We ran diffusion Monte Carlo on cohesion (with LDA's fixed nodes, against r2SCAN+rVV10) on SbB2O3F3 (P21) and found that its DMC correction to the cohesive energy is -0.10 eV atom⁻¹. We ran PBEsol+DMFT at 600 K with a fixed double counting, paramagnetic on TiCrGe (P-62m) (double counting: fixed, kelvin: 600) and found that its DMFT bandgap E<sub>g</sub> in the PM phase is 0.0 eV, its ratio of the DMFT effective mass to the band mass is 2.70, its electronic specific heat coefficient γ per formula unit from dynamical mean-field theory is 43.6 mJ/(mol K²), its long-time local moment from DMFT is 1.70 μ_B and its instantaneous local moment from dynamical mean-field theory is 2.61 μ_B.